DFT-r2SCAN predicts that Mg impurity at the fcc Ir Σ9 (221)[1-10] symmetric tilt GB (Ir-site substitution, solute areal density 2.25 nm⁻²) has a shortest magnesium-iridium distance of 2.68 Å, a QTAIM (Bader) atomic charge of the Mg solute of 1.65 e and a normal expansion relative to the clean grain boundary of 0.00 Å.